Calculated properties

compound & symmetry & case & theory & mean atomic volume [Å^3/atom] \\
\hline
Cu$_6$PdRhN$_2$ & P4/mmm, no. 123 & superlattice with 1/1 periodicity & PBE & 11.6 \\
AlInGa₂N₂As₂ & Pm & 1 + 1 superlattice & MACE-MPA-0 (machine-learned potential) & 17.7 \\